Simulation summary

## RbCaCO3F (P-6m2), (11-20) surface, 7.7 Å film
r²SCAN+D3(BJ)-ATM results
calculated minimum direct band gap: 4.495 eV